Computed values

the reaction Mo(CH2CHCH2)Cp(CO)2* → Mo(CH2CCH2)Cp(CO)2* + H* on Mo(321) precovered with 1.8 CH2CHCH2 per nm², 1.67 nm² cell | r²SCAN+rVV10//rev-vdW-DF2 (remark: the same calculation in rev-vdW-DF2 missed its lab check on clean surfaces' barriers; the layer rearranges into a higher form than its reference, and a lower one may exist; the search may have missed a lower arrangement of the layer; the clean surface was searched harder than the layer; it binds differently on the clean surface) | energy of the transition state less that on the clean surface, both relative to the gas: 0.76 eV
the reaction WO2Cl2* → WO2Cl* + Cl* on Si-terminated tetragonal WSi2(112) precovered with 12.9 O per nm², 1.24 nm² cell | r²SCAN+rVV10//rev-vdW-DF2 (remark: the same calculation in rev-vdW-DF2 missed its lab check on clean surfaces' barriers; the surface itself rearranges; may include a further rebuilding of the surface; it binds differently on the clean surface) | energy of the transition state less that on the clean surface, both relative to the gas: 2.33 eV
reaction Si2H6* → 2 SiH3* on Si-terminated CoSi2(111) precovered with 3.4 (EtCp) per nm², slab area 1.49 × 10⁻¹⁴ cm² per cell | RPBE//rev-vdW-DF2 (remark: the layer has a lower arrangement that the search missed; DFT didn't follow the whole path; the clean surface's cell may differ in width) | energy of the transition state less that on the clean surface, both relative to the gas: 2.25 eV
reaction H2* → 2 H* on Si-terminated PtSi(011) (axes b < a < c) precovered with 11.4 F per nm², slab area 1.58 × 10⁻¹⁴ cm² per cell | r²SCAN+rVV10//rev-vdW-DF2 (remark: the same calculation in rev-vdW-DF2 missed its lab check on clean surfaces' barriers; the layer has a lower arrangement that the search missed; the surface itself rearranges; counts from the reactant's rearranged layer; the search may have missed a lower arrangement of the layer; may include a further rebuilding of the surface; the layer is metastable; the clean surface was searched harder than the layer) | energy of the transition state less that on the clean surface, both relative to the gas: 0.98 eV
the reaction Si2H6* → 2 SiH3* on Si-terminated tetragonal MoSi2(112) precovered with 1.8 C6H6 per nm², 1.65 nm² cell | r²SCAN+rVV10//rev-vdW-DF2 (remark: the same calculation in rev-vdW-DF2 missed its lab check on clean surfaces' barriers; the clean surface's cell may differ in width) | energy of the transition state less that on the clean surface, both relative to the gas: 0.45 eV
CH3OH* → CH2OH* + H* on Rh(111) with 2.5 Me-amd per nm², 1.57 nm² cell, Me-amd: N,N'-dimethylacetamidinate | RPBE//rev-vdW-DF2 (remark: it binds differently on the clean surface; the clean surface's cell may differ in width) | energy of the transition state less that on the clean surface, both relative to the gas: 0.27 eV
the reaction SiH2I2* → SiH2I* + I* on Si-terminated Mo3Si(110) precovered with 14.8 F per nm², 1.35 nm² cell | RPBE//rev-vdW-DF2 (remark: the layer has a lower arrangement that the search missed; the surface itself rearranges; counts from the reactant's rearranged layer; the top may be too high, as its layer is in a higher form than the reactant's; may include a further rebuilding of the surface; only an estimate, as no saddle converged; it binds differently on the clean surface) | energy of the transition state less that on the clean surface, both relative to the gas: 4.76 eV
reaction Si2H6* + F* → SiH3SiH2* + HF* on Ru/Si-terminated CsCl-type RuSi(110) precovered with 12.3 F per nm², slab area 0.97 × 10⁻¹⁴ cm² per cell | rev-vdW-DF2 (remark: this method missed its lab check on clean surfaces' barriers; the layer has a lower arrangement that the search missed; the surface itself rearranges; the layer rearranges into a lower form than its reference; may include a further rebuilding of the surface; only an estimate, as no saddle converged; it binds differently on the clean surface) | energy of the transition state less that on the clean surface, both relative to the gas: 2.64 eV
splitting of adsorbed SiH2Cl2 into adsorbed SiH2Cl and one chlorine adatom on Si-terminated TaSi2(10-12) with silicon predeposited at an areal density of 11.8 atoms/nm², slab area 1.53 × 10⁻¹⁴ cm² per cell | rev-vdW-DF2 (remark: this method missed its lab check on clean surfaces' barriers; it binds differently on the clean surface) | energy of the transition state less that on the clean surface, both relative to the gas: 0.76 eV
the reaction CO2* → CO* + O* on Al-terminated RuAl(100) precovered with 11.2 CO per nm², 1.07 nm² cell | r²SCAN+rVV10//rev-vdW-DF2 (remark: the same calculation in rev-vdW-DF2 missed its lab check on clean surfaces' barriers; the layer rearranges into a higher form than its reference, and a lower one may exist; it binds differently on the clean surface; the top lies below the separated reactants or products) | energy of the transition state less that on the clean surface, both relative to the gas: 1.15 eV
the reaction Ir(EtCp)(cod)* → Ir(cod)* + (EtCp)* on Ir(211) precovered with 7.7 NH per nm², 1.82 nm² cell, cod: 1,5-cyclooctadiene | RPBE//rev-vdW-DF2 (remark: the saddle has no imaginary mode on a rigid slab; the clean surface was searched harder than the layer; DFT didn't follow the whole path; it binds differently on the clean surface) | energy of the transition state less that on the clean surface, both relative to the gas: 2.90 eV
reaction Sc(acac)3* → Sc(acac)2* + acac* on Al/Sc-terminated Al3Sc(111) precovered with 10.3 Sc per nm², 2.03 nm² cell, acac: acetylacetonate | optB88-vdW//rev-vdW-DF2 (remark: the same calculation in rev-vdW-DF2 missed its lab check on clean surfaces' barriers; the saddle has no imaginary mode on a rigid slab; it binds differently on the clean surface) | energy of the transition state less that on the clean surface, both relative to the gas: -9.02 eV
SiHCl3(ads) → SiCl3(ads) + H(ads) on iPr-dad-precovered (0.6 nm⁻²) Ni/Si-terminated NiSi(111), 1.54 nm² cell, iPr-dad: 1,4-diisopropyl-1,4-diazabutadiene | optB88-vdW//rev-vdW-DF2 (remark: the same calculation in rev-vdW-DF2 missed its lab check on clean surfaces' barriers; the clean surface's cell may differ in width) | energy of the transition state less that on the clean surface, both relative to the gas: -0.19 eV
the reaction Ni(CH2CHCH2)(Cp)* → Ni(CH2CCH2)(Cp)* + H* on Ni-terminated δ-Ni2Si(100) (axes b < a < c) precovered with 2.9 N(CH3)2 per nm², 1.05 nm² cell | r²SCAN+rVV10//rev-vdW-DF2 (remark: the same calculation in rev-vdW-DF2 missed its lab check on clean surfaces' barriers; the layer rearranges into a higher form than its reference, and a lower one may exist; it binds differently on the clean surface) | energy of the transition state less that on the clean surface, both relative to the gas: 1.48 eV
CH3CH(CH3)OH* → CH3C(CH3)OH* + H* on Ru(0001) precovered with 2.0 CH2CHCHCH2/nm², slab area 1.02 × 10⁻¹⁴ cm² per cell | RPBE//rev-vdW-DF2 | energy of the transition state less that on the clean surface, both relative to the gas: 0.49 eV
bond cleavage in RhCl3* yielding RhCl2* and Cl* on the Al/Rh-terminated (110) facet of RhAl decorated with Rh adatoms at 15.8 nm⁻², slab area 1.01 × 10⁻¹⁴ cm² per cell | RPBE//rev-vdW-DF2 (remark: the surface itself rearranges; the clean surface's value is doubtful) | energy of the transition state less that on the clean surface, both relative to the gas: -0.41 eV